With vdW-DF3-opt1, we obtain for MgPb2SnSe2S2 (P2/m, No. 10) (remark: doubtful: the cell and its end members may not have kept one structure) an energy of mixing from MgPb2SnS4 and MgPb2SnSe4 in the P2/m structure of 18.63 meV/atom.